Computed values

## ZnGaAlO$_{4}$ (Imma, no. 74)
r2SCAN results
ε$_{elec}$ from r2SCAN: 3.53

## ZnAlON (P3m1, no. 156)
r2SCAN results
ε$_{elec}$ from r2SCAN: 4.10